MnAl2Ge (space group Cmcm), +3% biaxial strain in the (010) plane
functional: DFT-r2SCAN
net magnetization: 0.14 μ_B/atom

VSe (vanadium selenide) (space group P63/mmc, No. 194)
functional: WC
remark: not the ground state
net magnetization: 1.29 μ_B/atom

MgLa2CoO6 (magnesium lanthanum cobalt oxide) (space group R-3, No. 148), +1.6% strain applied along the [0001] axis
functional: DFT-PBEsol
net magnetization: 0.10 μ_B/atom

Co2PtNi8 (space group C2/m)
functional: DFT-r2SCAN
net magnetization: 0.89 μ_B/atom